Computed values

| Crystal | Symmetry | System | Method | Remark | Maximum zone-center phonon frequency (no LO-TO splitting) [1/cm] | experiment |
|---|---|---|---|---|---|---|
| rutile stannic oxide | - | (100) in-plane biaxial strain of +2% | LDA | without LO-TO splitting | 735 | unstrained SnO2 (rutile, P42/mnm): highest zone-centre phonon = 782 cm⁻¹ (single crystal, B2g) |
| Cs2PdH6 | No. 225 | pressurized to 3 GPa | PBEsol+D3(BJ) | without LO-TO splitting | 1985 | - |
| MgHfN2 | No. 122 | - | PBEsol | without LO-TO splitting | 745 | - |
| C11b Ti2Pd | - | (110) in-plane biaxial strain of -0.75% | PBEsol | without LO-TO splitting | 322 | - |